DFT results

1. trigonal LiYbAlCl6 (lithium ytterbium aluminum chloride) (P-31c): r²SCAN shifted to the HSE06 gap + spin-orbit coupling zero-frequency electronic refractive index 1.77, electronic contribution to the dielectric constant 3.14, n at 589 nm 1.83, long-wavelength refractive-index anisotropy 0.007, birefringence at 589 nm 0.013, V-number 9.5
2. BiGeF7 (P21): r²SCAN shifted to the HSE06 gap zero-frequency electronic refractive index 1.59, electronic contribution to the dielectric constant 2.51, n at 589 nm 1.60, long-wavelength refractive-index anisotropy 0.017, birefringence at 589 nm 0.018, V-number 50
3. Ba3LaScS6 (R-3c): r²SCAN+rVV10 shifted to the HSE06 gap zero-frequency electronic refractive index 2.32, electronic contribution to the dielectric constant 5.41, n at 589 nm 2.46, long-wavelength refractive-index anisotropy 0.097, birefringence at 589 nm 0.137, V-number 11
4. tetragonal Rb2CuF5 (rubidium copper fluoride) (P4/mmm): r²SCAN shifted to the HSE06 gap zero-frequency electronic refractive index 1.54, electronic contribution to the dielectric constant 2.36, n at 589 nm 1.57, long-wavelength refractive-index anisotropy 0.112, birefringence at 589 nm 0.150, V-number 18
5. SrZnFe(PO4)2 (P-1): r²SCAN+U shifted to the HSE06 gap zero-frequency electronic refractive index 1.72, electronic contribution to the dielectric constant 2.97, n at 589 nm 1.74, long-wavelength refractive-index anisotropy 0.030, birefringence at 589 nm 0.031, V-number 56
6. rhombohedral BaBe2SnCl8 (barium beryllium tin chloride) (R-3): r²SCAN+rVV10 shifted to the HSE06 gap zero-frequency electronic refractive index 1.90, electronic contribution to the dielectric constant 3.61, n at 589 nm 1.95, long-wavelength refractive-index anisotropy 0.010, birefringence at 589 nm 0.010, V-number 26
7. monoclinic KHfO(AsO4) (C2/c): r²SCAN shifted to the HSE06 gap zero-frequency electronic refractive index 1.78, electronic contribution to the dielectric constant 3.16, n at 589 nm 1.80, long-wavelength refractive-index anisotropy 0.117, birefringence at 589 nm 0.127, V-number 47
8. tetragonal NaBiCd2F8 (sodium bismuth cadmium fluoride) (I4/mmm): r²SCAN shifted to the HSE06 gap + spin-orbit coupling zero-frequency electronic refractive index 1.65, electronic contribution to the dielectric constant 2.73, n at 589 nm 1.68, long-wavelength refractive-index anisotropy 0.013, birefringence at 589 nm 0.015, V-number 41